Calculations on the reaction CHC(O)CHC(C)O* → CC(O)CHC(C)O* + H* on Mo(111) with r2SCAN+rVV10//rev-vdW-DF2 (remark: not checked against measurements) yield a ΔE_rxn (species adsorbed separately) of 0.07 eV.

With r2SCAN+rVV10//rev-vdW-DF2, we obtain for the surface reaction CH3C(C)CHCCH3* + O* ⟶ CH3C(C)CHCCH2* + OH* on the Ru(0001) slab (remark: not checked against measurements) a ΔE_rxn (species adsorbed separately) of 0.51 eV.

Calculations on the reaction [C4H12NSi]* + Ru(chd)(CO)3 → [C4H12NSi]Ru(chd)(CO)2* + CO (Ru(chd)(CO)3 = tricarbonyl(1,3-cyclohexadiene)ruthenium) at a full inhibitor layer of bis(dimethylamino)dimethylsilane (bound by SiMe2(NMe2)2 + H* → SiC4H12N* + C2H7N; 2.1 per nm²) on amorphous SiO2 with 4.1 OH per nm² (1.45 nm² cell) with optB88-vdW//r2SCAN+rVV10 (remark: not checked against measurements; one patch of a glass that a learned potential made; the slab has a lower form) yield a reaction energy to the adsorbed products, relative to the separated reactants of 0.57 eV.